Simulation summary

In-Zn-O in the amorphous phase (In:Zn at. ratio 1:1), Zn atom (neighbours O at 1.82, 1.86 and 2.00 Å; nearest metal Zn at 2.81 Å; 2.62 Å from the defect) at an O vacancy (charge +2; the missing O was bonded to 1 In and 3 Zn; nearest metals In at 1.9 Å, Zn at 2.2 Å, Zn at 2.6 Å, Zn at 3.0 Å and Zn at 3.3 Å) | LAK on r²SCAN geometries (remark: such values missed their lab check; a learned potential made the glass; includes a lasting rearrangement of the glass) | quadrupole coupling C_Q of ⁶⁷Zn: 54.1 MHz | field-gradient asymmetry η: 0.64
V atom at the Mo/Ta coincidence interface with Mo(110) ∥ bcc Ta(110), one impurity atom per 0.63 nm², near-coincidence match of 9:8 surface cells, in-plane rotation 19.5°, misfit accommodated by straining the tantalum 1.1% and 1.1% | RPBE (remark: not checked against measurements; an idealized interface, with no sites tried inside the Ta; an atom of the conductor has entered the other material) | segregation energy from a substitutional site in bulk Mo (negative if bound) (most stable site): 0.05 eV
In-Zn-O in the amorphous phase (In:Zn at. ratio 1:3), Zn atom (bonded to 4 O; 3.31 Å from the defect) at an O vacancy (charge +2; the missing O was bonded to 1 In and 4 Zn; nearest metals Zn at 2.0 Å, Zn at 2.1 Å, Zn at 2.3 Å, In at 2.4 Å and Zn at 3.0 Å) | LAK on r²SCAN geometries (remark: such values missed their lab check; a learned potential made the glass; includes a lasting rearrangement of the glass) | quadrupole coupling C_Q of ⁶⁷Zn: 14.0 MHz
interstitial H in amorphous In-W oxide (In:W = 14:1), charge -1, as a hydroxyl whose O is bonded to In at 2.16 Å, In at 2.19 Å, with the next O 2.22 Å from H | r²SCAN (remark: a learned potential made the glass; this method's wavenumbers just missed their lab check) | harmonic O-H stretch wavenumber: 3568 cm-1 | O-H bond length: 0.975 Å | Bader charge of H: 0.59 e
CuCl(110) facet, reaction Cu(N2H4)* + Cl* → Cu vacancy + CuCl(N2H4)(g) at a top Cu atom (originally bonded to 3 Cl), in-plane supercell area: 1.60 nm2 | HSE06-D3(BJ)//r²SCAN+rVV10 (remark: not checked against measurements; the whole slab distorted, so it may not be the real surface) | desorption energy of the etch product: 2.03 eV
(101) face of alpha-cristobalite SiO2 carrying 4.9 hydroxyls per square nanometre as single silanols, C atom (in C9H23HfN3; bonded to 3 H and N; C-N 1.45 Å; one of 2 alike) of the adsorbed product of the step O-Hf(NEtMe)3* + H → O-Hf(NEtMe)2(NMeCHMe)* + H2 (earlier: Hf(NEtMe)4 binds at O-H and loses NEtMe as HNEtMe), at a coverage of 0.61/nm² | PBEsol ΔSCF on r²SCAN+rVV10 geometries (remark: not checked against measurements; the product may have lower forms) | core-level C 1s binding-energy shift (relative to C bonded to 3 H and N in gaseous Hf(NEtMe)4, a mean over 4 such atoms): -0.19 eV
MgO, Rh dopant on a Mg site, charge +2, spin 1/2, about D4h symmetry, nucleus: O with 1 Rh at 1.99 Å and 5 Mg at 2.15 to 2.29 Å, 1.99 Å from the atom with the most spin, mean of 4 alike | HSE06 | isotropic ¹⁷O hyperfine coupling a: -5.25 MHz | axial ¹⁷O hyperfine coupling b (A∥ = a + 2b): -12.4 MHz | quadrupole coupling eQVzz/h of ¹⁷O: -5.33 MHz | field-gradient asymmetry η: 0.50 | net spin on the atom (in its Voronoi cell): 0.065 electrons | net s spin on the atom (in its PAW sphere): 0.001 electrons
AlN, Ti–Be complex (Ti_Al–Be_Al), charge +1, spin 1/2, about Cs symmetry, nucleus: N with 4 Al at 1.89 to 1.90 Å, 2.89 Å from the atom with the most spin, mean of 2 alike | r²SCAN on HSE06 geometries | quadrupole coupling eQVzz/h of ¹⁴N: 0.24 MHz | net spin on the atom (in its Voronoi cell): 0.048 electrons
InGaZnO4 in a low-density amorphous state at 5.24 g/cm³, O atom (bonded to 1 In, 1 Ga and 1 Zn; 2.84 Å from the defect) at an O vacancy with one H 2.5 Å away (charge -1; as H on metal; the missing O was bonded to 1 In and 2 Zn; the metals nearest to the vacant site are Zn at 1.2 Å, In at 1.9 Å, Zn at 2.8 Å, Ga at 3.1 Å and Ga at 3.4 Å) | HSE06 on r²SCAN geometries (remark: such values missed their lab check; a learned potential made the glass; metals trap two of the electrons, and in HSE06 such forms are almost never as stable as charge +1) | quadrupole coupling C_Q of ¹⁷O: 5.13 MHz
the gas-phase protolysis Ta(N(CH3)2)5 + H2O2 → Ta(N(CH3)2)4(OOH) + HN(CH3)2 | transition-state theory with Eckart tunneling on ωB97M-V//ωB97X-D3(BJ) (remark: this method missed its lab check on rates; part of the path wasn't followed, so the barrier may be higher; overstated, as the saddle lies below the reactants) | log10 of the rate constant in cm³ molecule⁻¹ s⁻¹ (100 °C, high-pressure limit): -10.5 | log10 of the rate constant in cm³ molecule⁻¹ s⁻¹ (200 °C, high-pressure limit): -11.5 | log10 of the rate constant in cm³ molecule⁻¹ s⁻¹ (300 °C, high-pressure limit): -12.1 | log10 of the rate constant in cm³ molecule⁻¹ s⁻¹ (400 °C, high-pressure limit): -12.5
bare TiN(100), C atom (bonded to 2 H, and to N and Ti of the surface) of intact adsorbed CH2, coverage 0.86 per nm² | PBEsol ΔSCF on r²SCAN+rVV10 geometries (remark: not checked against measurements) | core-level C 1s binding-energy shift (relative to C bonded to 4 H in gaseous CH4, after adding the adsorbate-free surface's work function): -3.12 eV
hydrogen interstitial (H_i) in the vicinity of the monolayer MoS2/a-HfO2 interface, at a depth of 0.4 Å inside the single-layer MoS2 measured from interface 2, with 1 O bond(s) in the +1 charge state and 1 Hf bond(s) in the -1 charge state | HSE06+D3(BJ) (remark: one site in one model) | net spin moment (charge state +1): 0.00 μB | length of the H atom's shortest bond, to O (charge state +1): 0.961 Å | intrinsic atomic orbital (IAO) charge of the H atom (charge state +1): 0.36 e